the reaction CoCp2* → Co(Cp)* + (Cp)* on Co/Si-terminated CoSi(100) precovered with 5.1 CH3 per nm² (1.56 nm² cell) was studied in rev-vdW-DF2 (remark: a lower path may have been missed; DFT didn't follow the whole path), where its Co-C bond length in the transition state (breaking bond) equals 2.87 Å, its magnitude of the imaginary frequency at the transition state in the rigid-slab approximation equals 103 cm^-1, its q_Bader(ads) at the TS equals -0.09 e and its ΔZPE‡ (forward) equals -0.06 eV.
the reaction CoCp(CO)2* → Co(CO)2* + (Cp)* on Si-terminated CoSi2(111) precovered with 8.1 H per nm² (surface cell area 1.49 nm²) was studied in rev-vdW-DF2 (remark: the layer has a lower arrangement that the search missed; DFT didn't follow the whole path), where its Co-C bond length in the transition state (breaking bond) equals 2.04 Å, its magnitude of the imaginary frequency at the transition state in the rigid-slab approximation equals 52 cm^-1, its q_Bader(ads) at the TS equals -0.88 e and its ΔZPE‡ (forward) equals -0.07 eV.
Co(CH2CCH2)(CO)(a) → Co(CO)(a) + CH2CCH2(a) on the cobalt (0001) surface was studied in rev-vdW-DF2 (remark: the saddle has no imaginary mode on a rigid slab), where its Co-C bond length in the transition state (breaking bond) equals 2.91 Å, its q_Bader(ads) at the TS equals -0.86 e and its ΔZPE‡ (forward) equals -0.02 eV.